Calculated properties

1. HgInAlTe$_4$ (I$\bar{4}$, no. 82): r2SCAN with spin-orbit coupling r²SCAN band gap including spin–orbit coupling 0.90 eV
2. In$_2$AlAsTe$_3$ (Pm, no. 6): r2SCAN with spin-orbit coupling r²SCAN band gap including spin–orbit coupling 0.51 eV